First-principles data

crystal	space group	case	functional	V/N [Å³ per atom]
In<sub>3</sub>Ir<sub>2</sub>Ag	P4/mmm	-	GGA-PBEsol	17.5
BaSrPdGa	R3m	under 2 GPa pressure	r²SCAN	33.6